Formula & Space group & System & Theory & κ_L along c at 300 K (r2SCAN-BTE) [W/(m K)] \\
\hline
In4Ga4GeSiTe8 & P-4 & temperature: 300 & r2SCAN+rVV10 & 3.17 \\
Na2LaAg(BO3)2 & P21/c & temperature: 300 & r²SCAN & 0.93 \\
Li3Hf2Zr2Ni4In3Pb & Cm & temperature: 300 & r²SCAN & 5.05 \\
ZnAl2GeN4 & Pmn21 & temperature: 300, grain: 20 & r²SCAN & 75.04 \\